formula	case	functional	adsorbate Bader charge (all original atoms) [e]	work function shift upon adsorption [eV]
XeF2 adsorbed on the clean Rh(111) surface	coverage 1.01 per nm², reacted: split into Xe (on Rh) and 2 × F (on Rh), 2 Xe-F bonds opened	r2SCAN+rVV10	-1.21	-0.18